First-principles data

Compound & System & Theory & Remark & E_a,app (from the gas-phase reactant) [eV] \\
\hline
the reaction CH3CH(CH3)OH* → CH3CH(CH2)OH* + H* on Rh(111) precovered with 3.0 CH2CHCH2 per nm² & 1.01 nm² cell & rev-vdW-DF2 & this method missed its lab check on clean surfaces' barriers; any barrier to entering the layer is left out & 0.19 \\
step 1,3-cyclohexadiene* → cyclo[CH2CHCHCHCHCH]* + H* on Ru(0001) bearing a precoverage of 2.9 PF3 per nm² & 1.02 nm² cell, chd: 1,3-cyclohexadiene & RPBE//rev-vdW-DF2 & any barrier to entering the layer is left out & -0.04 \\